According to PW91, the (010) surface of In2Ga2PAs3 in Cm (8.2 Å film) (remark: doubtful: it includes the strain energy of another functional's geometry) has a specific surface energy of 0.5 J m⁻². According to LAK, Hf3TaSi8 in C222 has an electronic density of states near the Fermi level (within about 0.4 eV) of 0.220 states/eV per atom. At the PET-MAD-S 1.6 (machine-learned potential) level, a neutral molybdenum-site vacancy (next to 4 Mo, 2 Ta and 2 Ti) in TiTaMo4 in Amm2 (36-atom cell, μi = μi(pure element)) shows a defect formation enthalpy ΔHf of 3.0 eV. According to PET-OMat-S (machine-learned potential), the (100) surface of Sr4BiSb in I4mm (7.5 Å film) has a specific surface energy of 0.4 J m⁻².